Calculated properties

Q: What does r2SCAN meta-GGA give for HfTi3Bi in C2/m?
A: The 44 component of the elastic stiffness tensor in Voigt notation is 82.5 GPa, the 55 component of the elastic stiffness tensor in Voigt notation is 54.8 GPa, the 66 component of the elastic stiffness tensor in Voigt notation is 68.5 GPa, the 15 component of the elastic stiffness tensor in Voigt notation is -6.6 GPa, the 25 component of the elastic stiffness tensor in Voigt notation is -5.2 GPa and the 35 component of the elastic stiffness tensor in Voigt notation is 1.4 GPa.